We ran r2SCAN on LuCuSn in F-43m and found that its net magnetization is 0.00 μ_B/atom.
When BaEu2Au2As2 in Immm is calculated with PBE, the net magnetization is 1.97 μ_B/atom.
We ran r2SCAN on HgZrTe2 in P63/mmc and found that its net magnetization is 0.00 μ_B/atom.
We ran HSE06 on KLuTe2 in R-3m and found that its net magnetization is 0.00 μ_B/atom.
When Ag2TiCl6 in R-3 is calculated with r²SCAN+rVV10, the net magnetization is 0.00 μ_B/atom.
When TlFe4Te5 in C2/m is calculated with r2SCAN, the net magnetization is 0.00 μ_B/atom.
When Mn2TiO5 in Cc is calculated with r²SCAN+U, the net magnetization is 1.00 μ_B/atom.
When Ba4Pa2O9 in P63/mmc is calculated with r2SCAN, the net magnetization is 0.00 μ_B/atom.
When YScGe in Cmcm is calculated with r2SCAN, the net magnetization is 0.00 μ_B/atom.
We ran r2SCAN on LiScSi2O6 in Pbcn and found that its net magnetization is 0.00 μ_B/atom.
When B2O3 in I-42d is calculated with HSE06, the net magnetization is 0.00 μ_B/atom.
We ran r²SCAN+U on CsNiO2 in Cmce and found that its net magnetization is 0.00 μ_B/atom.
We ran r2SCAN on NaTlPb2 in P4/mmm and found that its net magnetization is 0.00 μ_B/atom.
We ran r2SCAN on NaHS in Cc and found that its net magnetization is 0.00 μ_B/atom.
We ran r2SCAN on YPd2Sn in Fm-3m and found that its net magnetization is 0.00 μ_B/atom.
We ran r²SCAN+U on Cs5Na4Ce3F18 in P21 (remark: the magnetic order is undecided) and found that its net magnetization is 0.10 μ_B/atom.